Computed values

| Crystal | Case | Method | Remark | Result |
|---|---|---|---|---|
| Ti at the coincidence interface of Ru(0001) with β-Si3N4(0001) | one solute atom per 1.58 nm², matched at 25:3 surface cells, rotated by 30°, Si3N4 strained by 2.6% and 2.6% | DFT (r2SCAN) | not checked against measurements; an idealized interface, with no sites tried inside the Si3N4; the fracture surfaces are metastable; includes a transfer of charge that parted faces wouldn't have | free-surface segregation energy of a substitutional solute in bulk ruthenium, segregated to the Si3N4 fracture surface (negative if bound) -0.23 eV |
| S at the coincidence interface of Ru(0001) with bcc Ta(110) | one solute atom per 0.76 nm², matched at 6:5 surface cells, rotated by 19.5°, Ta strained by 0.2% and -1.8% | DFT (r2SCAN) | not checked against measurements; an idealized interface, with no sites tried inside the Ta; the conductor would break within itself first | E_seg,FS (solute, bulk Ru substitutional site to Ru fracture surface, negative if bound) -4.74 eV |